CrB-type NiB, Br-for-B substitution (Br<sub>B</sub>), 1 in 12
functional: AM05
density of states within about 0.4 eV of the Fermi energy: 0.416 states/eV per atom

Zr<sub>3</sub>TiTe<sub>12</sub> (Cm, #8)
functional: HSE06+D3(BJ)
density of states within about 0.4 eV of the Fermi energy: 0.215 states/eV per atom

Ti2CoAl (I4/mmm)
functional: BEEF-vdW
density of states within about 0.4 eV of the Fermi energy: 1.056 states/eV per atom
degree of spin polarisation around E<sub>F</sub>: 6.27 %
largest local spin magnetic moment μ<sub>spin</sub>: 0.628 Bohr magnetons

MgTi<sub>5</sub>N<sub>6</sub> (C2/m, #12), W-for-Ti substitution (W<sub>Ti</sub>) (site 3 of 3), 1 in 15
functional: PET-OMAD-S (machine-learned potential)
energy of substitution: 3.24 eV

Ti2ZnN (P63/mmc), Mg substituting for Ti, 1 in 16
functional: r²SCAN
lattice parameter a: 3.006 Å
unit-cell parameter c: 13.38 Å
mean distance between the dopant and its 3 nearest neighbours: 2.229 Å
lattice volume change on a per-atom basis: 0.619 %

Pd<sub>3</sub>Au<sub>2</sub>Al (010) surface (Cmmm, #65), 18.6 Å film
functional: PET-OMAD-S (machine-learned potential)
surface energy γ: 1.64 J/m2

In2Al2BAs3P2 (Cm)
functional: r²SCAN
E<sub>mix</sub> (ref. In<sub>2</sub>Al<sub>2</sub>BP<sub>5</sub> and In<sub>2</sub>Al<sub>2</sub>BAs<sub>5</sub>, both Cm): 15.01 meV atom⁻¹

TiAu2Cu (P4/mmm), Pt substituting for Au, 1 in 16
functional: GGA-PBEsol
remark: doubtful: the cells may differ in a second way, such as a distortion that only some of them made, so their differences needn't come from the stated change
energy of substitution: -0.62 eV

beta-YF3-type GdF<sub>3</sub> (100) surface, 9.8 Å film
functional: HSE
magnetic moment: 1.75 Bohr magnetons per atom

Y2LuScO6 (P21/c), (001) surface, 8.6 Å film
functional: r2SCAN+D3(BJ)-ATM
electron affinity (EA): 2.31 eV

CaPdGa2Ge (I4mm)
functional: vdW-DF3-opt1
E<sub>form</sub>: -0.62 eV atom⁻¹

FeNiAu<sub>2</sub> (P4mm, #99), neutral Ni vacancy (V<sub>Ni</sub>), 32-atom cell
functional: HSE
density of states within about 0.4 eV of the Fermi energy: 0.285 states/eV per atom
degree of spin polarisation around E<sub>F</sub>: -21.29 %
cell spin magnetic moment: 32.06 Bohr magnetons
largest local spin magnetic moment μ<sub>spin</sub>: 3.433 Bohr magnetons

BaPdGa (P2<sub>1</sub>3, #198)
functional: HSE12
density of states within about 0.4 eV of the Fermi energy: 0.529 states/eV per atom

Zr<sub>5</sub>MnSb<sub>2</sub> (I4/mcm, #140)
functional: r²SCAN
density of states within about 0.4 eV of the Fermi energy: 0.801 states/eV per atom
degree of spin polarisation around E<sub>F</sub>: 27.41 %
largest local spin magnetic moment μ<sub>spin</sub>: 3.149 Bohr magnetons

Al<sub>4</sub>P<sub>3</sub>As (11-20) surface (P3m1, #156), 7.8 Å film
functional: r²SCAN
surface energy γ: 0.88 J/m2

GeSi2O6 (C2/c), (010) surface, 11.1 Å film
functional: r²SCAN
⟨d<sub>NN</sub>⟩: 1.616 Å
film thickness measured between the outermost atomic centers: 11.07 Å
minimum interatomic distance: 1.481 Å

CsSrBiBr<sub>6</sub> (11-20) surface (P312, #149), 11.5 Å film
functional: HISS
theoretical direct band gap: 4.082 eV

Fe<sub>3</sub>Ga (Pm-3n, #223), Si-for-Ga substitution (Si<sub>Ga</sub>), 1 in 8
functional: GGA-PBEsol
density of states within about 0.4 eV of the Fermi energy: 0.748 states/eV per atom
degree of spin polarisation around E<sub>F</sub>: -4.39 %
cell spin magnetic moment: 50.62 Bohr magnetons
largest local spin magnetic moment μ<sub>spin</sub>: 2.219 Bohr magnetons

La<sub>3</sub>GaO (R-3m, #166)
functional: DFT-LDA
density of states within about 0.4 eV of the Fermi energy: 0.615 states/eV per atom

Ti<sub>4</sub>CoCu<sub>3</sub> (100) surface (I4mm, #107), 6.4 Å film
functional: HSE
density of states within about 0.2 eV of the Fermi energy: 0.489 states/eV per atom

Na<sub>6</sub>H<sub>2</sub>ClF<sub>3</sub> (Cm, #8)
functional: r²SCAN
volume: 14.4 A^3/atom

KLuO<sub>2</sub> (11-20) surface (P6<sub>3</sub>/mmc, #194), 6.7 Å film
functional: r2SCAN+D3(BJ)-ATM
electron affinity (EA): 0.93 eV

Y<sub>3</sub>Cu<sub>2</sub>Au (P4/mmm, #123)
functional: GGA-PBEsol
elastic constant C<sub>44</sub>: 38.54 GPa

NiVO<sub>4</sub> (110) surface (C2/c, #15), 13.6 Å film
functional: BLYP
largest local spin magnetic moment μ<sub>spin</sub>: 1.340 Bohr magnetons

Ca2Cu4Ga3Si (P-4m2)
functional: SOGGA
remark: doubtful: it includes the strain energy of another functional's geometry
E<sub>form</sub>: -0.31 eV atom⁻¹

Ti<sub>2</sub>CrCN<sub>2</sub> (I4mm, #107)
functional: PET-OMat-S (machine-learned potential)
remark: not the ground state
E<sub>form</sub>: -1.06 eV atom⁻¹

ZrCu<sub>7</sub>Al<sub>5</sub> (Cm, #8)
functional: r2SCAN+SOC
density of states within about 0.4 eV of the Fermi energy: 0.276 states/eV per atom

Sr<sub>3</sub>AgIn (001) surface (Cmcm, #63), 11.3 Å film
functional: r2SCAN+D3(BJ)-ATM
remark: doubtful
density of states within about 0.2 eV of the Fermi energy: 0.915 states/eV per atom

Zn<sub>2</sub>SnSiN<sub>4</sub> (Pmn2<sub>1</sub>, #31)
functional: GGA-PBEsol
volume: 11.7 A^3/atom

AgAsO<sub>3</sub> (C2/m, #12)
functional: HISS
theoretical direct band gap: 2.688 eV

Mn<sub>3</sub>Sb, (111)-oriented film, about 9 Å thick, with Ni for the outermost Mn
functional: r²SCAN
magnetic moment: 1.41 Bohr magnetons per atom

Ru<sub>5</sub>Pt<sub>2</sub> (Immm, #71)
functional: GGA-PBEsol
density of states within about 0.2 eV of the Fermi energy: 1.030 states/eV per atom
shear modulus (VRH average): 187.1 GPa
modulus of elasticity (Hill average): 470.8 GPa
ν<sub>VRH</sub>: 0.258
v<sub>L</sub> (polycrystal): 6.110 km/s
aggregate shear-wave velocity V<sub>S</sub>: 3.489 km/s